DFT (PBEsol) gives Hg4SSe3 in Amm2 a calculated energy band gap of 0.0 eV.